## Cu2ZnSiS4 [Pmn21], P = 2.5 GPa
r²SCAN results
total (electronic + ionic) dielectric constant: 8.6

## Ti2TaBi [P4/mmm]
HSE06 results
elastic stiffness coefficient c13: 82.95 GPa
elastic stiffness coefficient c33: 258.7 GPa
elastic stiffness coefficient c44: 76.66 GPa
Poisson's ratio from the Hill-averaged bulk and shear moduli: 0.270
longitudinal sound velocity vl (polycrystalline): 4.705 km s⁻¹
transverse elastic wave velocity in the polycrystal: 2.640 km s⁻¹

## ordered Mg0.25Zn0.75O [P-43m], P = 4 GPa
PBEsol results
lowest optical-branch frequency at the BZ center (negative for an imaginary mode): 121.0 cm⁻¹
lattice thermal conductivity (κxx + κyy + κzz)/3 at room temperature: 32.02 W/(m·K)
mean κ_lat of the monoisotopic crystal at room temperature: 35.43 W/(m·K)

## AgSbSe [Pnma]
PBEsol results
incompressibility: 46 GPa